GGA-PBE run on Al2BiTiO6 (R3) finished: net magnetization = 0.10 Bohr magnetons per atom
vdW-DF-cx run on NiCoFe2 (R-3m) finished: net magnetization = 1.66 Bohr magnetons per atom
GGA-PBE run on CuGe2Pb3O6 (P4mm) finished: net magnetization = 0.01 Bohr magnetons per atom
WC run on Cu3Ni (Cmme) finished: net magnetization = 0.06 Bohr magnetons per atom